DFT results

[PET-MAD-S 1.6 (machine-learned potential)] tetragonal Mg1 O1 in #136, on the lattice of ZnO: Hill shear modulus = 41.03 GPa, isotropic Young's modulus in the Voigt–Reuss–Hill (VRH) scheme = 110.1 GPa, elastic stiffness constant C11 = 135.0 GPa, elastic stiffness constant C12 = 96.87 GPa, elastic stiffness constant C13 = 97.91 GPa, elastic stiffness constant C33 = 217.1 GPa [experiment: unstrained Mg1 O1 (NaCl type, Fm-3m): Young's modulus 310 GPa (polycrystal); unstrained Mg1 O1 (periclase, Fm-3m): shear modulus 130.8 GPa (single crystal, 298 K, Hill average from single-crystal moduli)]
[PET-OMat-S (machine-learned potential)] orthorhombic Al1 Pb1 Pt1 in #74: Hill shear modulus = 19.91 GPa, isotropic Young's modulus in the Voigt–Reuss–Hill (VRH) scheme = 55.62 GPa, Poisson's ratio (Hill) = 0.397, polycrystalline longitudinal elastic wave velocity v_l = 3.134 km/s, transverse acoustic velocity v_T in polycrystalline form = 1.296 km/s, Debye temperature from elastic constants = 160.7 K